First-principles data

formula; functional; depth of the Fermi level in the slab's own bands [eV]; log₁₀ ρc,n [Ω cm²]; log₁₀ of the contact resistivity for p-type doping [Ω cm²]
A-type IrSi₂/Si at a doping level of 3 × 10²⁰/cm³; VASP (PBE); 0.00; -9.36; -8.48